Simulation summary

formula  symmetry  case  functional  result
Be₂TiN₂  P-3m1  -  DFT-r2SCAN  mass per unit volume 4.10 g/cm3; cohesion energy 5.60 eV per atom; density of states at the Fermi level 0.17 per eV per atom
FeCr3N2  P4/nmm  (001) surface  RPBE  DFT-RPBE adsorption energy E_ads of H 0.20 eV; OH adsorption energy (RPBE) -0.24 eV; RPBE adsorption energy difference ΔE_H − ΔE_OH 0.44 eV
CsBiMoO₆  Pnma  -  r²SCAN+U  net magnetic moment μ 0.00 μB per atom
GeSi₁₇C₁₈  Pm  -  HSE06+D3  calculated band gap in the presence of spin-orbit coupling 3.11 eV
Y₂MgNSe₂F  P2₁/m  -  r²SCAN+rVV10  net magnetic moment μ 0.00 μB per atom
Ba₂BiO₂(AsO₄)  Cmc2₁  (221) face  DFT-r2SCAN  γ_surf 0.53 J/m²
MnIn₁₄GeTe₈Se₁₆  P1  -  r²SCAN+rVV10  shear modulus μ 12 GPa; Young's modulus (Y) 29 GPa
Ca₁₅AgGe₁₆N₃₂  I-4  -  DFT-r2SCAN  V/N 13.2 Å3/atom
Na₃VO₄  Pnma  (100) face  DFT-r2SCAN  γ_surf 0.43 J/m²
CaN₄  I4₁/amd  -  r²SCAN+rVV10  formation enthalpy -0.38 eV per atom
alpha-Pb₃V₂O₈  -  -  DFT-r2SCAN  mass per unit volume 7.11 g/cm3; decomposition energy (negative if stable) -4 meV per atom; cohesion energy 5.19 eV per atom
Gd₃ErTi₄O₁₄  R-3m  -  DFT-r2SCAN  V/N 11.8 Å3/atom
MnTa2F12  R-3  -  optB86b-vdW  energy barrier for interlayer sliding 1.05 meV/Å^2; sliding energy barrier (higher value if there are two interlayer gaps) 1.05 meV/Å^2
Sc2HfZrCN3  R3m  -  DFT-r2SCAN  B_0 233 GPa
KSr15MgAl7Nb8O48  R3m  neutral O vacancy  DFT-r2SCAN  total magnetic moment change ΔM upon vacancy formation 0.00 Bohr magnetons
MgHf₅TiTaN₁₀  Cm  -  DFT-r2SCAN  net magnetic moment μ 0.00 μB per atom